According to r²SCAN, Pt8ZrSn7 [Pmm2, orthorhombic] (intermediate defect pair) has a minimum distance between the two zirconium atoms of 4.172 Å.